Simulation summary

1. 1T-NbTe2 [P-3m1], +3% biaxial strain in the (0001) plane, other dimensions held: PBE+D3(BJ) mean density of states in a window of roughly ±0.2 eV centred on EF 0.694 states/eV per atom, Fermi velocity averaged over the Fermi surface 4.165 10⁵ m/s, total energy per atom referenced to zero strain 19.34 meV atom⁻¹, mean biaxial stress (tension positive) 3.796 GPa
2. Ni3Sn2Bi2 intermetallic [C2/m, #12], +4.5% biaxial strain parallel to (001): WC (remark: doubtful: this method may have relaxed the cell to another structure than the given one) mean density of states in a window of roughly ±0.2 eV centred on EF 0.472 states/eV per atom, total energy per atom referenced to zero strain 19.62 meV atom⁻¹, mean biaxial stress (tension positive) 4.575 GPa
3. cobalt nickel silicide (Co2NiSi6) [I4/mmm, #139]: AM05 mean density of states in a window of roughly ±0.2 eV centred on EF 0.253 states/eV per atom
4. TaAl2 intermetallic [P6_222, #180]: LDA (VWN) mean density of states in a window of roughly ±0.2 eV centred on EF 0.700 states/eV per atom
5. erbium sulfide (ErS) [Fm-3m, #225]: PBE (remark: not the ground state) mean density of states in a window of roughly ±0.2 eV centred on EF 3.610 states/eV per atom, Fermi velocity averaged over the Fermi surface 0.606 10⁵ m/s, spin polarisation of the electronic states near the Fermi level -94.40 %, polycrystalline shear modulus in the Voigt-Reuss-Hill approximation 53.59 GPa, polycrystalline Young's modulus (Hill) 127.5 GPa, c11 184.2 GPa
6. ZrSeTe [P-6m2, #187], under uniaxial strain of +1% in the [11-20] direction: LDA (remark: doubtful) mean density of states in a window of roughly ±0.2 eV centred on EF 0.397 states/eV per atom
7. simple cubic As: PBE+D3(BJ) mean density of states in a window of roughly ±0.2 eV centred on EF 0.421 states/eV per atom, Fermi velocity averaged over the Fermi surface 15.97 10⁵ m/s, polycrystalline shear modulus in the Voigt-Reuss-Hill approximation 42.95 GPa, polycrystalline Young's modulus (Hill) 111.2 GPa, energy relative to the Cmce phase 39.40 meV atom⁻¹, ν_VRH 0.294; vs measured: As (R-3m): Young's modulus 39 GPa
8. cobalt copper gallium antimonide (CoCuGaSb) [Pmc2_1, #26], -2% biaxial strain parallel to (001): PBEsol mean density of states in a window of roughly ±0.2 eV centred on EF 0.333 states/eV per atom, total energy per atom referenced to zero strain 3.259 meV atom⁻¹, mean biaxial stress (tension positive) -1.798 GPa
9. ordered Mn3Al0.5In0.5 [Pm-3, #200]: PBEsol mean density of states in a window of roughly ±0.2 eV centred on EF 1.441 states/eV per atom, spin polarisation of the electronic states near the Fermi level 29.92 %, maximum local spin moment 0.577 μ_B
10. VOSe [Cmmm, #65]: r2SCAN mean density of states in a window of roughly ±0.2 eV centred on EF 0.308 states/eV per atom, spin polarisation of the electronic states near the Fermi level 81.62 %, maximum local spin moment 1.537 μ_B
11. MnAu2 intermetallic [I4/mmm, #139]: revPBE mean density of states in a window of roughly ±0.2 eV centred on EF 0.310 states/eV per atom, Fermi velocity averaged over the Fermi surface 8.259 10⁵ m/s, spin polarisation of the electronic states near the Fermi level -0.58 %, maximum local spin moment 3.890 μ_B; vs measured: ordered moment 3 μB (CaC2 type, for Mn)
12. InBi [P63/mmc]: PBE mean density of states in a window of roughly ±0.2 eV centred on EF 0.588 states/eV per atom, Fermi velocity averaged over the Fermi surface 8.500 10⁵ m/s
13. YHfFe4 [F-43m], spins ferromagnetic: LDA mean density of states in a window of roughly ±0.2 eV centred on EF 0.989 states/eV per atom, spin polarisation of the electronic states near the Fermi level 9.69 %, maximum local spin moment 1.534 μ_B
14. cubic Nb3Sn: vdW-DF-cx mean density of states in a window of roughly ±0.2 eV centred on EF 1.496 states/eV per atom
15. MoReSe4 [P-6m2]: PBE+D3(BJ) mean density of states in a window of roughly ±0.2 eV centred on EF 0.552 states/eV per atom
16. simple cubic Sb: PW91 (remark: doubtful) mean density of states in a window of roughly ±0.2 eV centred on EF 0.516 states/eV per atom
17. Ni4SiGe3 [Pm], -2.4% biaxial strain in the (100) plane: LDA mean density of states in a window of roughly ±0.2 eV centred on EF 0.270 states/eV per atom, mean biaxial stress (tension positive) -4.760 GPa
18. hafnium vanadium platinum telluride (HfVPtTe6) [P3m1, #156], +0.75% biaxial strain parallel to (0001): PBE+D3(BJ) mean density of states in a window of roughly ±0.2 eV centred on EF 0.512 states/eV per atom, spin polarisation of the electronic states near the Fermi level 52.04 %, maximum local spin moment 1.681 μ_B, total energy per atom referenced to zero strain 0.985 meV atom⁻¹, mean biaxial stress (tension positive) 0.800 GPa
19. AuAg3Sn4 [C2/m], on the lattice of AuCu3Sn4: revPBE mean density of states in a window of roughly ±0.2 eV centred on EF 0.288 states/eV per atom
20. Be2HfCo intermetallic [Fm-3m, #225]: PBEsol mean density of states in a window of roughly ±0.2 eV centred on EF 0.448 states/eV per atom, Fermi velocity averaged over the Fermi surface 4.318 10⁵ m/s, polycrystalline shear modulus in the Voigt-Reuss-Hill approximation 37.00 GPa, polycrystalline Young's modulus (Hill) 103.2 GPa, c11 179.2 GPa, c12 154.8 GPa
21. TaNbCN [P3m1], -1.2% uniaxial strain along [0001]: PW91 mean density of states in a window of roughly ±0.2 eV centred on EF 0.499 states/eV per atom, Fermi velocity averaged over the Fermi surface 3.813 10⁵ m/s
22. alpha-WP2, under uniaxial strain of -2.4% in the [001] direction: SCAN mean density of states in a window of roughly ±0.2 eV centred on EF 0.300 states/eV per atom
23. SbTe [P63/mmc], started as wurtzite: PBE mean density of states in a window of roughly ±0.2 eV centred on EF 0.704 states/eV per atom, Fermi velocity averaged over the Fermi surface 5.207 10⁵ m/s
24. θ-TaN [P-6m2, #187], +3% biaxial strain parallel to (0001): PBE mean density of states in a window of roughly ±0.2 eV centred on EF 0.040 states/eV per atom, total energy per atom referenced to zero strain 44.76 meV atom⁻¹, mean biaxial stress (tension positive) 20.75 GPa